Compound & Space group & Case & Functional & Result \\
\hline
SrSnWO6 & No. 163 & - & HSE06 & ion-clamped dielectric constant 3.67; index of refraction (n) 1.92; Δn 0.275; normal-incidence reflectance below the band gap 0.099; optical polarizability 14.7 Å³ per formula unit \\
Bi2Ge2Te5 & No. 160 & - & r²SCAN+rVV10 and r²SCAN & maximum thickness-shear electromechanical coupling coefficient k² 3.9 %; maximum effective transverse piezoelectric coefficient e31,f 0.80 C/m2; (e31,f²/ε)_max 1.1 GPa \\
Sr2SmNbO6 & P21/c & at 300 K & r²SCAN & frequency at 50% cumulative lattice thermal conductivity 60 cm-1; frequency at 90% cumulative lattice thermal conductivity 193 cm-1 \\
Ca2ZrSi4O12 & P21/m & - & r²SCAN & Ca-projected mean phonon frequency 191 cm-1; Zr-projected mean phonon frequency 234 cm-1; Si-projected mean phonon frequency 601 cm-1; O-projected mean phonon frequency 492 cm-1 \\